formula & symmetry & system & functional & remark & result \\
\hline
hydroxylated α-Al2O3(0001) surface with 15.3 bridging OH groups per nm² & - & intact adsorbed SiMe2(NMe2)2, surface coverage 0.73 nm⁻² & r2SCAN on r2SCAN+rVV10 geometries & - & ΔE_vac relative to the adsorbate-free surface -0.21 eV \\
Ge–H bond of Ge(GeH3)3–H, a germanium cluster model, cleaved by OH⁻ with N(CH3)4⁺ in water & - & 3 additional explicit water molecules, 1 M preassociated etchant, direct pathway without adduct formation & B3LYP-D4/C-PCM & this method missed its lab check; ωB97M-V's barriers for Ge and SiGe are far above those from measured etch rates & Gibbs free energy increase at 25 °C between the two points that define the ωB97M-V barrier 118.6 kJ/mol \\
clean GaAs(111)B-2×2 & - & neutral Mg atom on Ga's site, 1.66 nm² cell & RPBE//r2SCAN+rVV10 & r2SCAN+rVV10 missed its lab check; may include the trapping of the dopant's carrier & ΔE_seg from layer 6 to layer 2, negative when the atom prefers layer 2 0.23 eV; fourth-layer segregation energy, referenced to the sixth layer, negative if favourable -0.09 eV \\
zinc blende GaN co-doped with 25% Sr and 25% Ge on the cation sites & - & fully relaxed, single Ga24Sr12Ge12N48 SQS & HSE06 on r2SCAN+rVV10 geometries & this method missed its lab check & calculated band gap (counting any defect levels) 1.14 eV \\
CdS (cadmium(II) sulfide) & F-43m & (111) cleavage, cleavage between adjacent Cd and S planes spaced 2.54 Å apart & PBEsol on rescaled r2SCAN geometries & not checked against measurements; may depend on the slab's thickness & ideal work of separation to form two surfaces relaxed with (1×1) periodicity 2.13 J/m²; unrelaxed cleavage energy (total for both faces) 2.24 J/m² \\
isomerization of cyclic CCHCHCHCHCH(ads) to CHCHCHCHCHC(ads) over Al/Ru-terminated RuAl (110) & - & - & rev-vdW-DF2 & - & dTS(C–C) of the breaking bond 2.13 angstrom; absolute value of the transition-state imaginary frequency, frozen slab 235 cm-1; net Bader charge of the adsorbate at the transition state -1.65 e; E_ZPE(TS) − E_ZPE(IS) -0.07 eV \\
amorphous In-Ga-O with In:Ga = 1:5 & - & O atom (bonded to 1 In and 2 Ga; 2.82 Å from the defect) at an O vacancy (charge +2; the missing O was bonded to 1 In and 2 Ga; nearest metals Ga at 2.5 Å, In at 2.7 Å, In at 3.4 Å, Ga at 3.6 Å and Ga at 3.7 Å) & LAK on r2SCAN geometries & such values missed their lab check; a learned potential made the glass; includes a lasting rearrangement of the glass & ¹⁷O C_Q 4.85 MHz \\
bare Pd(111) & - & O atom (bonded to C, and to Pd of the surface; accepting an H bond from O) of intact adsorbed acetylacetone (enol), coverage 0.95 per nm² & RPBE ΔSCF on r2SCAN+rVV10 geometries & not checked against measurements & core-level O 1s binding-energy shift (relative to O bonded to C in gaseous Hacac, after adding the adsorbate-free surface's work function) -1.77 eV \\
o-Hf0.5Zr0.5O2(100) on a-SiO2 & - & added Al atom (bonded to 5 O at 1.81 to 1.88 Å; 2.0 Å into the orthorhombic Hf0.5Zr0.5O2 from the interface) at an O vacancy with 2 Al in place of Zr and Hf beside it (charge -2; 0.8 Å into the orthorhombic Hf0.5Zr0.5O2 from the interface) in a stack & HSE06 ΔSCF & atoms' shifts narrowly missed their lab check; one small model of the interface; the alloy is an ordered stand-in; includes a wider rearrangement of the stack; atoms move off their sites & core-level Al 2p binding energy (from the valence band maximum of orthorhombic Hf0.5Zr0.5O2, calibrated to one measured line) 71.39 eV \\
TaN (tantalum(III) nitride) & P-6m2 & isolated 1.3 nm thick (0001) slab, 9 atomic layers thick, Ta-terminated top and bottom, top side covered with 6.7 ordered H adatoms per nm², current in the [11-20] direction at 300 K & PBEsol + non-self-consistent spin-orbit coupling on rescaled r2SCAN geometries & not checked against measurements; a slightly lower magnetic state may exist & ballistic Landauer conductance per width 5.00 G₀/nm; area-specific ballistic conductance G_bal/A 0.300 ×10¹⁵ S/m²; ballistic conductance per unit area relative to bulk 15.8; bulk-normalized conductivity (CRTA, same τ as bulk) 14.4 \\
O-precovered Ru(0001) (0.25 ML, hcp sites, 2×2) & - & surface O atom (bonded to 3 Ru, and to Mo of the adsorbate; 0.2 Å above the adsorbate-free surface's top heavy atom) beside intact adsorbed Mo(NtBu)2(NMe2)2, surface coverage 0.57 nm⁻² & PBEsol ΔSCF on r2SCAN+rVV10 geometries & its lab check passed, but had no case like this & O 1s binding energy (referenced to the Fermi level, calibrated to one measured line) 530.87 eV \\
reaction CO* → C* + O* on Al/Cu-terminated η2-CuAl(001) (axes b < c < a) & - & - & r2SCAN+rVV10//rev-vdW-DF2 & the same calculation in rev-vdW-DF2 missed its lab check; the surface itself rearranges & forward barrier Ea,fwd, referenced to the adsorbed reactant 1.05 eV; Ea,app (from the gas-phase reactant) 0.26 eV \\
amorphous SiO2 surface bearing 4.1 Si-CH3 groups per square nanometer & - & etch step (*O)2Si(CH3)2 + HF(g) + H2O(g) → (*O)2SiF(CH3) + CH4(g) + H2O(g) (HF replacing CH3, with H2O as the proton's relay), 1.45 nm² slab cell, reaction at the Si with starting bonds of 1.64 and 1.65 Å to O and 1.84 and 1.85 Å to C, of which the 1.85 Å one is cleaved & HSE06-D3(BJ)//r2SCAN+rVV10 with a ωB97M-V cluster correction & not checked against measurements; one patch of a glass that a learned potential made; one site of one small amorphous model & total binding energy of the two coadsorbed reactants relative to the free molecules and surface (negative if bound) -1.03 eV \\
perovskite BaTiO3 with 4 K on the Ba site and 4 Ta on the Ti site in 8 formula units & - & monoclinic Cc, single special quasirandom structure at zero stress, pseudocubic axes a ≤ b ≤ c & PBEsol on r2SCAN+rVV10 geometries & this method missed its lab check & ion-clamped dielectric constant in the a direction 5.64; ε∞ (E ∥ b) 5.51; high-frequency relative permittivity parallel to the c axis 5.51 \\
amorphous Ga2O3 & - & O atom (neighbours Ga at 1.89 Å (which has 4 O), Ga at 1.93 Å (4 O), Ga at 1.98 Å (4 O); 2.02 Å from the defect) at an O vacancy (charge +2; the missing O was bonded to 3 Ga; nearest metals Ga at 2.3 Å, Ga at 2.3 Å, Ga at 2.5 Å, Ga at 3.1 Å and Ga at 3.1 Å) & HSE06 ΔSCF on r2SCAN geometries & not checked against measurements; a learned potential made the glass; without the cell's charged background, about 0.2 eV higher per unit of positive charge & EB(O 1s) − ⟨EB(O 1s, defect-free film)⟩ 0.54 eV \\
reaction HCl + AlCl2(PH2)(H2O) → PH3 + AlCl3(H2O) in aqueous solution & - & undissociated species, c = 1 mol/L, pure H2O as implicit solvent only & ωB97M-V/SMD//B3LYP-D4 & checked against only a few measurements & ΔG_rxn at 25 °C -116.4 kJ/mol; ΔE_rxn (electronic) -116.7 kJ/mol \\
Si(100) 2×1 with both atoms of every dimer bearing one F & - & etch step (*O)2(*SiF)SiF + F(g) → (*O)2SiF2 + *SiF• (F• breaking the Si-Si dimer bond; O inserted in two of its back bonds), cell area 1.18 nm² & r2SCAN+rVV10 & this method missed its lab check on barriers; no saddle was found; semilocal DFT tends to lower or remove radicals' barriers & activation energy from the initial state 0.00 eV \\
an O vacancy near the interface of amorphous SiO2 on monolayer MoS2 & - & 7.3 Å into the amorphous SiO2 from interface 2, at a site bonded to 2 Si & HSE06+D3(BJ) & one site in one model & spin-only total magnetic moment of the supercell, charge state +1 1 Bohr magnetons; R_min(Si-Si) across the vacancy (charge +1) 3.40 angstrom; largest atomic Hirshfeld spin population, on Si, charge state +1 0.64 Bohr magnetons \\
free sheet of graphene & - & one impact of a neutral 5 eV Cl atom, incident along the normal, on a line that passes 1.10 Å from C at the top and 1.11 Å from C at the top, slab at 0 K & r2SCAN molecular dynamics & not checked against measurements; an atom too slow to escape was removed all the same; one trajectory, not a mean & no. of slab bonds still broken at the end 0.00 \\
HfSiO4 & I41/amd & Fe on Hf's site, net spin 6 μB at charge 0 and 5 μB at charge -1 & DFT-r2SCAN & the spin is unsure; such energies were too low in their lab check & vertical photoluminescence energy for electron capture at charge 0 5.51 eV; E_abs for hole photoemission to the valence band from q = 0 (vertical) 0.48 eV \\
β-Si3N4(0001) covered with NH2 (6.0 nm⁻²) and NH (6.0 nm⁻²) & - & band of the scissor of NH2 bonded to Si (2 modes per cell) at the reacting site before the step N-H* + SiMe3Cl → N-SiMe2Cl* + CH4, simulation cell of 1.5 nm² & DFT-PBEsol & not checked against measurements; rough, from few k-points & total in-plane IR intensity per cell (both components added) 14 km/mol \\
Ni(tmeda)Cl2(ads) + Zn(ads) → Ni(tmeda)Cl(ads) + ZnCl(ads) on Ni(111) & - & tmeda: tetramethylethylenediamine & rev-vdW-DF2 & this method missed its lab check; only an estimate, as no saddle converged & E_act vs. separately adsorbed reactants 0.21 eV \\
C-type yttrium(III) oxide & - & chlorine at the oxygen position, charge 0, spin 1/2, about C1 symmetry, nucleus: Cl with 4 Y at 2.53 to 2.75 Å and 1 O at 2.89 Å, part of the defect, 2.64 Å from the atom with the most spin & DFT-HSE06 & the isotropic part lacks core polarization; in a test radical the isotropic part was over 25% off the all-electron value & ³⁵Cl isotropic HFCC 11.0 MHz; ³⁵Cl dipolar hyperfine constant T (A∥ = a_iso + 2T) 0.57 MHz \\
amorphous In-Zn-O with In:Zn = 2:1 & - & In atom (bonded to 6 O at 2.10 to 2.30 Å) (the higher in coupling of 2 such), sample 3, generated by quenching, no defect introduced & HSE06 on r2SCAN geometries & such values missed their lab check, which had only other elements; a learned potential made the glass & ¹¹⁵In C_Q 173 MHz \\
reaction AlCpI2* → AlI2* + (Cp)* on Al-terminated NiAl(100) & - & - & optB88-vdW//rev-vdW-DF2 & this method puts whole depositions too far uphill; an adsorbate's ring lies on the surface, and has nearly left its metal; an adsorbate has partly split & reaction energy for separately adsorbed reactants and products -0.56 eV \\
amorphous Ga-Zn oxide (Ga:Zn = 5:1) & - & O atom (neighbours Ga at 1.83 Å (which has 4 O), Ga at 1.87 Å (5 O), Ga at 1.88 Å (4 O)), defect-free, quenched sample 4 & HSE06 ΔSCF on r2SCAN geometries & not checked against measurements; a learned potential made the glass & EB(O 1s) − ⟨EB(O 1s, defect-free film)⟩ 0.45 eV \\
GaF3(01-12) surface at its five-coordinated site & - & reaction Ga* + 3 F* + 2 N2H4(g) → Ga vacancy + GaF3(N2H4)2(g) at a top Ga atom (originally bonded to 5 F), cell area 2.01 nm² & ωB97M-V//r2SCAN+rVV10 & not checked against measurements & energy change of the overall reaction per etched atom 1.81 eV \\
first transition state in the aqueous cleavage of the Si-O bond of Si(C(CH3)3)(CH3)2-OSiH3 (a cluster model of a silylated oxide or low-k film) by F⁻ & - & 3 further explicit waters, etchant at 1 mol/L, associative path; at this point: Si-F forms & ωB97M-V/SMD//B3LYP-D4 & - & Si-O Wiberg bond order (bond to the leaving group) 0.56; net atomic charge of the silicon centre from intrinsic atomic orbitals 1.50 e; charge of the departing O atom in the intrinsic atomic orbital basis -1.00 e; WBI of the forming Si–F bond 0.18 \\
AlTiN2 & I41/amd & tantalum at the titanium position, chemically ordered alloy & PBEsol on r2SCAN geometries & not checked against measurements & dissolution energy of Ta with elemental bulk Ta and Ti as reference states 1.62 eV \\
CH3CH(CH3)OH adsorbed on Mo(110) precovered with 5.3 Br per nm² & - & 1.12 nm² cell & rev-vdW-DF2 & the layer rearranges into a higher form than its reference, and a lower one may exist & q_ads (Bader) 0.01 e; change in surface work function after adsorption -0.60 eV; highest harmonic wavenumber of the adsorbate 3461 cm-1 \\
alpha-tungsten monoboride & I41/amd & J ∥ [010] on (101), single crystal, Fuchs-Sondheimer-type diffuse surfaces with p = 0 & r2SCAN + a Boltzmann size-effect model & not checked against measurements; its bulk resistivity comes from a calculation that missed its lab check & resistivity at 295 K for a film thickness of 5 nm 24.3 μΩ·cm; resistivity at 295 K for a film thickness of 10 nm 18.8 μΩ·cm; resistivity at 295 K for a film thickness of 20 nm 15.8 μΩ·cm \\
amorphous In-Zn-O with In:Zn = 1:5 & - & O atom (neighbours Zn at 1.98 Å (which has 4 O), Zn at 2.03 Å (4 O), In at 2.11 Å (3 O), In at 2.34 Å (5 O); 3.35 Å from the defect) at an O vacancy with one H 2.7 Å away (charge 0; as H on metal; the missing O was bonded to 1 In and 2 Zn; the metals nearest to the vacant site are In at 1.7 Å, Zn at 2.2 Å, Zn at 2.5 Å, Zn at 2.6 Å and Zn at 3.1 Å) & HSE06 on r2SCAN geometries & not checked against measurements; a learned potential made the glass; this form is never the stable one in HSE06 & one-third of the trace of the ¹⁷O hyperfine tensor -22.7 MHz; principal ¹⁷O HFCC (smallest in magnitude) -11.9 MHz; intermediate-magnitude ¹⁷O A-tensor principal component -12.3 MHz; principal ¹⁷O HFCC (largest in magnitude) -43.9 MHz \\